Compound, System, Method, Remark, O 1s core-level shift (CLS) from the mean O binding energy in the pristine film [eV]
"InGaZnO4 (amorphous, quench rate = 3 K/ps)", "O atom (neighbours Ga at 1.81 Å (which has 4 O), Zn at 1.93 Å (4 O), Ga at 1.95 Å (4 O); 2.59 Å from the defect) at interstitial H (charge -1; as H on metal; nearest metals Ga at 1.6 Å, Zn at 2.0 Å, Zn at 2.4 Å, Ga at 3.1 Å and Zn at 3.1 Å)", HSE06 ΔSCF on r²SCAN geometries, "not checked against measurements; a learned potential made the glass; usually not the lowest form at this charge; without the cell's charged background, about 0.2 eV higher per unit of positive charge", -0.31